Calculated properties

## a single Sb adatom on bare InP(110)
transition-state theory on rev-vdW-DF2 with r2SCAN+rVV10's prefactor results
remark: the same calculation in r2SCAN+rVV10 missed its lab check on barriers
site-to-site jump frequency per path along the easiest direction at 25 °C: 3.3e+07 s⁻¹
site-to-site jump frequency per path along the easiest direction at 100 °C: 3.1e+08 s⁻¹
site-to-site jump frequency per path along the easiest direction at 250 °C: 3.8e+09 s⁻¹
site-to-site jump frequency per path along the easiest direction at 400 °C: 1.5e+10 s⁻¹

## α-cristobalite SiO₂(101) slab bearing 4.9 single silanols (≡Si-OH) per square nanometer of surface, band of the O-H stretch of OH bonded to Si (one mode per cell) at the reacting site after the step O-H* + SiMe3(OEt) → O-SiMe2(OEt)* + CH4, computational cell 1.6 nm² in area
r2SCAN+rVV10 results
remark: the product may have lower forms
average length of the bonds undergoing the stretching vibration: 0.963 Å
k∥ (Cartesian, interatomic, along the bond): 49.5 eV/Å²